DFT results

Ir₄Cu₃ (R3, no. 146), at 5 GPa by DFT-r2SCAN (remark: without LO-TO splitting) => maximum zone-center phonon frequency (no LO-TO splitting) 230 cm-1